Simulation summary

- thermal ALD of Rh on Rh(111) using (EtCp)Rh(CO)2 followed by O3, doses: 10 Pa for 2 s then 100 Pa for 10 s, with 5 s purges: a mean-field microkinetic model on r2SCAN+rVV10//rev-vdW-DF2 (worse than guessing on published processes) (remark: this model missed its lab check; the model has no sink for the precursor's carbon, so any that stays limits growth; the slab's lower magnetic state isn't used; no growth of Rh, with solid RhO2 favoured; that may be false, as this functional puts deposition too far uphill) net Rh growth per cycle (100 °C) 0.00 atoms/nm²
- thermally driven atomic layer deposition of RhSi on RhSi(011) (MnP prototype, b < a < c, Si termination) with the Rh(CH2CHCH2)(CO)2 half-cycle followed by the SiH3CH3 half-cycle, doses: 10 Pa for 2 s then 100 Pa for 10 s, with 5 s purges: a mean-field microkinetic model on rev-vdW-DF2 (worse than guessing on published processes) (remark: this model missed its lab check; growth from the precursor alone may be false; the model has no sink for the precursor's carbon, so any that stays limits growth; no growth of RhSi, with solid C favoured; that may be false, as this functional puts deposition too far uphill) net Rh growth per cycle (100 °C) 0.00 atoms/nm², net Si growth per cycle (100 °C) 0.00 atoms/nm²